First-principles data

amorphous TiO2 with 4.1 OH/nm², reaction O-H* + MoF6 → O-MoF5* + HF (with that O pulled off the surface in the product's settled form), 1.46 nm² surface unit cell, gas-phase pressure of 10 Pa / transition-state theory on r2SCAN+rVV10 (remark: this method missed its lab check on sticking probabilities; a higher saddle may lie on the way; an unconfirmed saddle; one patch of a glass that a learned potential made; with estimated vibrations) / log10 of the net rate per site in s⁻¹, ignoring competing reactions (150 °C) 3.3 / log10 of the net rate per site in s⁻¹, ignoring competing reactions (250 °C) 3.1 / log10 of the net rate per site in s⁻¹, ignoring competing reactions (350 °C) 2.7 / log10 of the net rate per site in s⁻¹, ignoring competing reactions (450 °C) 2.4
reaction 6 MoOCl3(g) → Mo(s) + 4 MoOCl4(g) + MoO2Cl2(g) / RPBE//rev-vdW-DF2 (remark: this method missed its lab check, putting depositions too far uphill) / electronic reaction energy 0.40 eV / reaction free energy with each gas at 1 bar (200 °C) 2.34 eV / reaction free energy with each gas at 1 bar (300 °C) 2.73 eV / reaction free energy with each gas at 1 bar (400 °C) 3.12 eV
the gas-phase reaction CHCCHCCCHCHO → CHCCHCCCH + HCO / a collision-limit estimate on PBE0-D3(BJ) with Lindemann falloff (remark: not checked against measurements) / log10 of an upper bound on the rate constant in s⁻¹ (300 °C, in 100 Pa of N2) -10.8
monoclinic Hf0.5Zr0.5O2, space group P21/c, doped with scandium (6.25% of cation sites) and containing 1.56% compensating oxygen vacancies, epitaxially strained to the (111) plane of the polar phase at -1% biaxial strain, in its own lowest-energy orientation, single Hf15Zr15Sc2O63 SQS / DFT (LDA) (remark: not checked against measurements; the monoclinic phase is strongly distorted) / mean static permittivity (at fixed strain) 22.6 / static permittivity normal to the film (at fixed strain, with its long axis at about 55° to the film's normal, its twofold axis at about 55° to the film's normal and the normal within its acute angle) 21.9 / mean optical permittivity 5.11 / lowest principal static permittivity (at fixed strain) 17.0 / middle principal static permittivity (at fixed strain) 22.0 / highest principal static permittivity (at fixed strain) 28.6
amorphous multicomponent oxide with In, Ga and Zn cations in a mole ratio of 1:1:2, random atom, in the absence of defects / LAK ΔSCF on r2SCAN geometries (remark: not checked against measurements; a learned potential made the glass) / core-level Ga 2p binding-energy shift (relative to its element's mean in the defect-free film, mean over 12 sites) -0.01 eV / core-level Ga 2p binding-energy shift (relative to its element's mean in the defect-free film, lowest of 12 sites) -0.45 eV / core-level Ga 2p binding-energy shift (relative to its element's mean in the defect-free film, highest of 12 sites) 0.46 eV / scatter (1σ) of the core-level Ga 2p binding-energy shift (over 12 sites) 0.26 eV / core-level Ga 2p binding-energy shift (relative to its element's mean in the defect-free film, mean over the 8 sites where it's bonded to 4 O) -0.05 eV / core-level Ga 2p binding-energy shift (relative to its element's mean in the defect-free film, mean over the 4 sites where it's bonded to 5 O) 0.07 eV
In dangling bond with two As and one O back bonds near the interface between HfO2 and In-terminated InAs(001), 0.3 Å into the InAs from interface 1, the upper cation-terminated (001) face of InAs against HfO2, total charge +1, reaction: In-H + H on an anion → bare In + H2 / DFT (r2SCAN) (remark: one path at one site in one model; only H's modes are counted; not checked against measurements) / zero-point correction to the forward barrier (with hydrogen) -0.102 eV / zero-point correction to the forward barrier (with deuterium) -0.072 eV / zero-point correction to the reverse barrier (with hydrogen) -0.018 eV / zero-point correction to the reverse barrier (with deuterium) -0.012 eV / zero-point correction to the reaction energy (with hydrogen) -0.085 eV / zero-point correction to the reaction energy (with deuterium) -0.060 eV
amorphous Al2O3 with 7.2 OH/nm², MoO2Cl2 adsorbed on a full inhibitor layer of HCOOH (bound by HCOOH + OH* → CHO2* + H2O; 4.5 per nm²), 1.11 nm² supercell / transition-state theory on ωB97M-V//r2SCAN+rVV10 (remark: not checked against measurements; one patch of a glass that a learned potential made; the slab has a lower form; with estimated vibrations) / Arrhenius activation energy of molecular desorption (400 °C) 1.06 eV / log10 of the rate constant of molecular desorption in s⁻¹ (250 °C) 7.6 / log10 of the rate constant of molecular desorption in s⁻¹ (400 °C) 9.9 / log10 of the rate constant of molecular desorption in s⁻¹ (550 °C) 11.3
β-Si3N4 (0001) surface with NH2 and NH densities of 6.0 and 6.0 nm⁻², respectively, reaction N-H* + SiI4 → N-SiI3* + HI (first ligand exchange), 1.50 nm² surface cell / rev-vdW-DF2//r2SCAN+rVV10 (remark: not checked against measurements) / adsorption energy before reaction (negative if bound) -0.45 eV / reaction energy (from the separated reactants to the separated products) -0.30 eV / reaction energy (from the separated reactants to the adsorbed products, before desorption) -0.61 eV / desorption energy of the gaseous product 0.31 eV
cyclo[CH2CH2CH2CH2CH](ads) → cyclo[CH2CH2CH2CHCH](ads) + H(ads) over Al-terminated Al3Ta (110) / rev-vdW-DF2 (remark: not checked against measurements) / reaction energy (each species adsorbed separately) 0.71 eV
gas-phase dissociation ZnEt(SMe)⁻ → Zn(SMe) + C2H5⁻ / ωB97M-V//ωB97X-D3(BJ) (remark: not checked against measurements) / dissociation energy at 0 K 3.09 eV
α-quartz SiO2(0001) with 9.7 F per nm², etch step (*O)2SiF2 + ClF3(g) → (*O)SiF3 + *OClF2 (ClF3 breaking the Si-O back bond), 1.44 nm² cell / HSE06-D3(BJ)//r2SCAN+rVV10 (remark: r2SCAN+rVV10 missed its lab check on barriers; a lower path may exist) / activation barrier (from the adsorbed state) 1.62 eV / transition-state energy (relative to the separated reactants) 1.41 eV / overall barrier (largest rise from any state to a later one) 1.62 eV
reduced-density amorphous InGaZnO4 (ρ = 5.53 g cm⁻³), O atom (bonded to 2 Ga and 1 Zn; 3.26 Å from the defect) at an O vacancy holding one H (charge +1; as H on metal; the missing O was bonded to 1 In, 1 Ga and 1 Zn; nearest metals Ga at 1.7 Å, Zn at 2.0 Å, In at 2.3 Å, Ga at 2.8 Å and Ga at 3.3 Å) / LAK on r2SCAN geometries (remark: such values missed their lab check; a learned potential made the glass; includes a lasting rearrangement of the glass; the sign means little, as η is near 1) / quadrupole coupling C_Q of ¹⁷O -4.18 MHz
zinc blende BN, H_N, defect charge -2, off-center H resembling an interstitial next to a vacancy, scattering by free carriers excluded, 1e20 defects per cm³ / HSE06 (partly with r2SCAN force constants) + T-matrix and Boltzmann transport (remark: the same calculation in r2SCAN missed its lab check on dopants that give free carriers; the defect's scattering is probably a little low; from a small supercell, whose images affect the defect strongly) / mean phonon-defect scattering rate (3 THz) 0.49 ns⁻¹ / mean phonon-defect scattering rate (4 THz) 1.6 ns⁻¹ / mean phonon-defect scattering rate (6 THz) 9.2 ns⁻¹ / mean phonon-defect scattering rate (8 THz) 33 ns⁻¹ / mean phonon-defect scattering rate (12 THz) 150 ns⁻¹ / mean phonon-defect scattering rate (16 THz) 160 ns⁻¹
amorphous MoO3 with 4.1 × 10¹⁴ OH/cm² (model of Mo native oxide), butylphosphonic acid adsorbed, 1.46 nm² supercell / transition-state theory on HSE06-D3(BJ)//r2SCAN+rVV10 (remark: not checked against measurements; one patch of a glass that a learned potential made) / Arrhenius activation energy of molecular desorption (250 °C) 1.63 eV / log10 of the rate constant of molecular desorption in s⁻¹ (150 °C) 0.7 / log10 of the rate constant of molecular desorption in s⁻¹ (250 °C) 4.4 / log10 of the rate constant of molecular desorption in s⁻¹ (350 °C) 6.9 / log10 of the rate constant of molecular desorption in s⁻¹ (450 °C) 8.7
clean Cu(111), C atom (bonded to 3 H and N; one of 2 alike) of intact adsorbed SiMe3(NMe2), adsorbed at a surface density of 1.14 × 10¹⁴ per cm² / PBEsol ΔSCF on r2SCAN+rVV10 geometries (remark: its lab check passed, but had no case like this) / core-level C 1s binding energy (from the Fermi level, calibrated to one measured line) 285.45 eV
subsurface H interstitial in CoSi(100) (Co/Si termination), 1.3 H/nm², most stable site at depth ≤ 2.15 Å / rev-vdW-DF2 / height of H above the clean surface's top atoms -1.25 Å / distance from H to the nearest Co 1.59 Å / Bader charge of H -0.23 e
m-HfO2 (110) slab in vacuum (P21/c, 8 cation layers), per face and per 38 Å² cell: 2 O exchanged, each for 2 F / r2SCAN+rVV10 (remark: not checked against measurements; the k-mesh can miss a band edge) / ionisation energy (mean of both faces) 9.88 eV / electron affinity (mean of both faces) 5.08 eV / theoretical band gap (counting any surface states) 4.79 eV
HfCl4 adsorbed on bare Ni(111), coverage 1.20 per nm², intact / vdW-DF2 / shortest bond from adsorbate Hf to surface Ni 2.54 Å
H⁺ release from [Al(C2H5NO2)(OH)(H2O)4]²⁺ yielding [Al(C2H4NO2)(OH)(H2O)3]⁺ + H2O in water, ligand, in any protonation state: glycinate / PBE0-D3(BJ)/SMD//B3LYP-D4 with no outer waters and a literature proton hydration energy (remark: the same calculation in ωB97M-V/SMD missed its lab check; the method's mean absolute error on like measurements is 4.1 log units) / pKa at 25 °C 0.7
Ag [Fm-3m], W on Ag's site at the coherent twin boundary on (111) / PBEsol on r2SCAN geometries (remark: not checked against measurements; this method finds another magnetic state) / segregation energy (on the site nearest the fault plane, negative if bound) 0.093 eV / segregation energy (on the lowest site near the fault, negative if bound) 0.028 eV
Si, C_Si-V_Si, charge +1, C3v symmetry, local vibrational mode: the only one, 2-fold degenerate / DFT (r2SCAN) / harmonic wavenumber 719 cm-1 / harmonic wavenumber (64-site cell, one k-point) 711 cm-1 / harmonic wavenumber (¹³C in place of ¹²C at the defect's C) 696 cm-1
gas-phase reaction AlMe(NMe2)2 → Al(NMe2)2 + Me / r2SCAN-D4//PBE0-D3(BJ) (remark: not checked against measurements) / bond dissociation enthalpy at 298 K 323.9 kJ/mol
amorphous multicomponent oxide with In, Ga and Zn cations in a mole ratio of 2:1:1, Zn atom (bonded to 4 O; 3.73 Å from the defect) at interstitial H (charge +1; as a hydroxyl; nearest metals In at 2.6 Å, In at 2.8 Å, Ga at 2.8 Å, In at 2.9 Å and Ga at 3.1 Å) / LAK on r2SCAN geometries (remark: such values missed their lab check; a learned potential made the glass) / quadrupole coupling C_Q of ⁶⁷Zn -14.0 MHz
Ge-doped, O-deficient polar orthorhombic Pca2_1 Hf0.5Zr0.5O2 with Ge on 3.12% of cation sites and uncompensated vacancies on 3.12% of O sites, 0 GPa, one Zr16Hf15GeO62 quasirandom supercell, spatially uniform +P to −P switching, tetragonal pathway / DFT (LDA) (remark: the same calculation in r2SCAN+rVV10 missed its lab check; real films switch at far lower fields) / intrinsic coercive field from the path's steepest slope (forward) 12.9 MV/cm / intrinsic coercive field from the path's steepest slope (backward) 7.1 MV/cm
Ru(0001), with a quarter layer of O in hcp hollows (2×2), C atom (in C14H17Ru; bonded to H, 2 C and Ru; one of 7 alike) of the adsorbed product of the step Ru(EtCp)2 → C14H17Ru* + H* (Ru(EtCp)2 dissociates at a C-H bond of an ethyl's CH3), coverage 0.99 per nm² / PBEsol ΔSCF on r2SCAN+rVV10 geometries (remark: not checked against measurements; the product may have lower forms) / core-level C 1s binding-energy shift (relative to C bonded to H, 2 C and Ru in gaseous Ru(EtCp)2, 1.43, 1.43 and 2.18 Å from its heavy neighbours, after adding the adsorbate-free surface's work function) -0.18 eV
β-Ga2O3 [C2/m, #12], N_i, 0 charge state, S = 1/2, symmetry close to C1 / r2SCAN on HSE06 geometries / net spin on all the Ga atoms 0.02 electrons / net spin on all the N atoms 0.66 electrons / net spin on all the O atoms 0.32 electrons
antipolar orthorhombic Hf0.5Zr0.5O2 (Pbca) with 6.25 cat.% La, 6.25 cat.% Ga and charge-compensating oxygen vacancies (3.12% of O sites), fully relaxed, single Hf14Zr14La2Ga2O62 SQS / HSE06 on r2SCAN+rVV10 geometries (remark: not checked against measurements) / theoretical band gap (counting any defect levels) 5.31 eV
an O vacancy with added NH near the interface of amorphous Al2O3 on bixbyite In2O3(001), 0.1 Å into the amorphous Al2O3 from interface 1 / TASK (remark: one site in one model; the same calculation in HSE06 missed its lab check) / transition level above valence band of bixbyite In2O3 (+1/0) 0.40 eV
surface reaction CH3NH(ad) → CH3(ad) + NH(ad) on Si-terminated MoSi2(10-11) (hexagonal phase) / rev-vdW-DF2 / C-N distance in the transition state (breaking bond) 2.25 Å / magnitude of the transition state's imaginary frequency (rigid slab) 494 cm-1 / net Bader charge on the adsorbate in the transition state -1.00 e / zero-point correction to the forward barrier -0.16 eV
Ir [Fm-3m, #225], freestanding 0.77 nm (100) film, at 300 K, for charge transport in the [001] direction in a slab of 4 atomic planes / RPBE on rescaled r2SCAN geometries (remark: not checked against measurements) / ballistic conductance per width 22.1 G₀/nm / ballistic conductance per cross-sectional area 2.20 ×10¹⁵ S/m² / ratio to the bulk's ballistic conductance per area 1.09 / ratio to the bulk's conductivity (at the same constant relaxation time) 0.761
the gas-phase reaction Sb(vinyl)Cl2 → SbCl2 + vinyl / ωB97M(2)//PBE0-D3(BJ) (remark: not checked against measurements) / bond dissociation enthalpy at 298 K 283.0 kJ/mol
breaking of the silicon-silicon bond in Si(OH)3-SiH3 (a molecular model of silicon) by liquid water, 3 additional explicit water molecules, pure water, associative mechanism / r2SCAN-D4/SMD//B3LYP-D4 (remark: this method missed its lab check) / Gibbs energy of the reactant complex relative to the separated reactants (25 °C) 8.9 kJ/mol / Gibbs energy of the first transition state relative to the separated reactants (Si-O forms, 25 °C) 54.7 kJ/mol / Gibbs energy of the first intermediate relative to the separated reactants (adduct, 25 °C) 44.9 kJ/mol / Gibbs energy of the second transition state relative to the separated reactants (Si-Si breaks and H transfer, 25 °C) 89.8 kJ/mol / Gibbs energy of the second intermediate relative to the separated reactants (with the bond broken and a new group on the center, 25 °C) 57.8 kJ/mol / Gibbs energy of the third transition state relative to the separated reactants (3 H transfers, 25 °C) 55.2 kJ/mol